{"compound": "Ba-Rh-Ga compound Ba₂RhGa₃", "space_group": "P6₃/mmc", "method": "DFT (r2SCAN)", "Ga–Ga nearest-neighbor distance [angstrom]": 2.61, "shortest Rh–Ga bond length [angstrom]": 2.66, "shortest Ba–Ga bond length [angstrom]": 3.31}
{"compound": "Y-Zr-Ga compound YZrGa₆", "space_group": "P4/mmm", "method": "DFT (r2SCAN)", "Ga–Ga nearest-neighbor distance [angstrom]": 2.91, "shortest Zr–Ga bond length [angstrom]": 2.91, "shortest Y–Ga bond length [angstrom]": 2.94}
{"compound": "Y4Ga3Sn", "space_group": "Imm2", "method": "DFT (r2SCAN)", "Ga–Ga nearest-neighbor distance [angstrom]": 2.66, "shortest Ga–Sn bond length [angstrom]": 2.77, "shortest Y–Ga bond length [angstrom]": 3.03}
{"compound": "Ca2In3Ga2", "space_group": "C2/m", "method": "DFT (r2SCAN)", "Ga–Ga nearest-neighbor distance [angstrom]": 2.53, "shortest In–Ga bond length [angstrom]": 2.79, "shortest Ca–Ga bond length [angstrom]": 3.15}
{"compound": "Li4MnOF5", "space_group": "C2/m", "method": "r2SCAN+U", "shortest Li–F bond length [angstrom]": 1.85, "shortest Mn–O bond length [angstrom]": 1.86}
{"compound": "SrLa₂Te₃ (strontium lanthanum telluride)", "space_group": "Immm", "method": "r2SCAN+rVV10", "shortest La–Te bond length [angstrom]": 3.24, "shortest Sr–Te bond length [angstrom]": 3.26}
{"compound": "BaTi₆O₁₂ (barium titanium oxide)", "space_group": "P1̄", "method": "r2SCAN+U", "shortest Ti–O bond length [angstrom]": 1.91, "shortest Ba–O bond length [angstrom]": 2.76}
{"compound": "Li₃DyHo₂Te₆ (lithium dysprosium holmium telluride)", "space_group": "C2/m", "method": "r2SCAN+rVV10", "shortest Li–Te bond length [angstrom]": 3.01, "shortest Ho–Te bond length [angstrom]": 3.05, "shortest Dy–Te bond length [angstrom]": 3.06}
{"compound": "C₅H₇Br₃N₂", "space_group": "P2₁/c", "method": "r2SCAN+rVV10", "shortest H–N bond length [angstrom]": 1.04, "shortest C–H bond length [angstrom]": 1.09, "shortest C–N bond length [angstrom]": 1.34, "C–C nearest-neighbor distance [angstrom]": 1.36, "shortest C–Br bond length [angstrom]": 1.86, "shortest H–Br bond length [angstrom]": 2.19}
{"compound": "Au6ZnAl", "space_group": "I4/mmm", "method": "DFT (r2SCAN)", "shortest Au–Al bond length [angstrom]": 2.68, "shortest Au–Zn bond length [angstrom]": 2.68, "Au–Au nearest-neighbor distance [angstrom]": 2.93}
{"compound": "NaNpTiO₅ (sodium neptunium titanium oxide)", "space_group": "C2/c", "method": "DFT (r2SCAN)", "shortest Ti–O bond length [angstrom]": 1.80, "shortest Np–O bond length [angstrom]": 2.08, "shortest Na–O bond length [angstrom]": 2.33}
{"compound": "Sr-Ca-Bi compound Sr₃CaBi₂", "space_group": "Ibam", "method": "r2SCAN+rVV10", "shortest Ca–Bi bond length [angstrom]": 3.44, "shortest Sr–Bi bond length [angstrom]": 3.45}
{"compound": "Ca-La-In-Al compound CaLaInAl", "space_group": "F4̄3m", "method": "DFT (r2SCAN)", "shortest Ca–Al bond length [angstrom]": 3.33, "shortest Ca–In bond length [angstrom]": 3.33, "shortest La–In bond length [angstrom]": 3.33}
{"compound": "RbBa₂IrO₄ (rubidium barium iridium oxide)", "space_group": "I4/mmm", "method": "DFT (r2SCAN)", "shortest Ir–O bond length [angstrom]": 1.96, "shortest Rb–O bond length [angstrom]": 2.58, "shortest Ba–O bond length [angstrom]": 2.91}
{"compound": "Ba-Ga compound Ba₃Ga₅", "space_group": "Cmcm", "method": "DFT (r2SCAN)", "Ga–Ga nearest-neighbor distance [angstrom]": 2.64, "shortest Ba–Ga bond length [angstrom]": 3.41}
{"compound": "Ba-Zn-Sn compound Ba₃Zn₂Sn₇", "space_group": "Cmmm", "method": "DFT (r2SCAN)", "shortest Zn–Sn bond length [angstrom]": 2.68, "shortest Ba–Sn bond length [angstrom]": 3.47}
{"compound": "CsTlPuCl₆ (cesium thallium plutonium chloride)", "space_group": "Cc", "method": "r2SCAN+U", "shortest Pu–Cl bond length [angstrom]": 2.59, "shortest Tl–Cl bond length [angstrom]": 3.20, "shortest Cs–Cl bond length [angstrom]": 3.58}
{"compound": "LaSnSb (lanthanum tin antimonide)", "space_group": "Cmcm", "method": "r2SCAN+rVV10", "Sb–Sb nearest-neighbor distance [angstrom]": 3.17, "Sn–Sn nearest-neighbor distance [angstrom]": 3.17, "shortest La–Sb bond length [angstrom]": 3.23}
{"compound": "La₃Ge₃Cl₂", "space_group": "C2/m", "method": "r2SCAN+rVV10", "Ge–Ge nearest-neighbor distance [angstrom]": 2.51, "shortest La–Cl bond length [angstrom]": 2.89}
{"compound": "Ba2GeSe4", "space_group": "Ama2", "method": "r2SCAN+rVV10", "shortest Ge–Se bond length [angstrom]": 2.37, "shortest Ba–Se bond length [angstrom]": 3.12}
{"compound": "HgMn₃I₈ (mercury manganese iodide)", "space_group": "R3̄m", "method": "r2SCAN+U+rVV10", "shortest Mn–I bond length [angstrom]": 2.92, "shortest Hg–I bond length [angstrom]": 3.00}
{"compound": "RaCa₂In₆O₁₂ (radium calcium indium oxide)", "space_group": "P6̄", "method": "DFT (r2SCAN)", "shortest In–O bond length [angstrom]": 2.14, "shortest Ca–O bond length [angstrom]": 2.39, "shortest Ra–O bond length [angstrom]": 2.75}
{"compound": "PtAgB (platinum silver boride)", "space_group": "R3̄m", "method": "DFT (r2SCAN)", "B–B nearest-neighbor distance [angstrom]": 2.06, "shortest Pt–B bond length [angstrom]": 2.11, "shortest Pt–Ag bond length [angstrom]": 2.87}
{"compound": "Pd-Cd-Ga compound PdCd₂Ga", "space_group": "P6₃/mmc", "method": "DFT (r2SCAN)", "shortest Pd–Ga bond length [angstrom]": 2.54, "Cd–Cd nearest-neighbor distance [angstrom]": 2.89}
{"compound": "BaNi₈P₄ (barium nickel phosphide)", "space_group": "I4/m", "method": "DFT (r2SCAN)", "shortest Ni–P bond length [angstrom]": 2.15, "shortest Ba–P bond length [angstrom]": 3.32}
{"compound": "tetragonal Cs₂AgF₄", "method": "DFT (r2SCAN)", "shortest Ag–F bond length [angstrom]": 2.14, "shortest Cs–F bond length [angstrom]": 3.00}
{"compound": "Y3MnCo8", "space_group": "R3m", "method": "DFT (r2SCAN)", "Co–Co nearest-neighbor distance [angstrom]": 2.40, "shortest Y–Co bond length [angstrom]": 2.80, "shortest Mn–Co bond length [angstrom]": 2.86}
{"compound": "cubic perovskite BaGeO₃", "method": "DFT (r2SCAN)", "shortest Ge–O bond length [angstrom]": 1.96, "shortest Ba–O bond length [angstrom]": 2.77}
{"compound": "Cs2PaPu2Se6", "space_group": "C2/m", "method": "r2SCAN+rVV10", "shortest Pa–Se bond length [angstrom]": 2.87, "shortest Pu–Se bond length [angstrom]": 2.93, "shortest Cs–Se bond length [angstrom]": 3.61}
{"compound": "Ti-Co-Ga compound TiCo₄Ga₅", "space_group": "P4/mmm", "method": "DFT (r2SCAN)", "shortest Co–Ga bond length [angstrom]": 2.47, "shortest Ti–Ga bond length [angstrom]": 2.77}
{"compound": "MnNbOF₅·4H₂O", "space_group": "P2₁", "method": "r2SCAN+U+rVV10", "shortest O–H bond length [angstrom]": 0.97, "shortest Nb–O bond length [angstrom]": 1.75, "shortest H–F bond length [angstrom]": 1.76, "shortest Nb–F bond length [angstrom]": 1.95, "shortest Mn–O bond length [angstrom]": 2.10}
{"compound": "RbTiIBr4", "space_group": "C2/m", "method": "r2SCAN+rVV10", "shortest Ti–Br bond length [angstrom]": 2.37, "shortest Ti–I bond length [angstrom]": 2.81, "shortest Rb–Br bond length [angstrom]": 3.43}